Q: What does r2SCAN+rVV10 give for an SnS-type monolayer of SnSe (at +4% strain along the armchair axis with the other axis held, uniform polarization reversal at fixed lattice, at the transition state) (remark: not checked against measurements)?
A: The shortest Sn-Se bond distance (Sn coordination number 5) is 2.67 Å and the maximum Sn–Se bond length for Sn with coordination number 5 is 3.45 Å.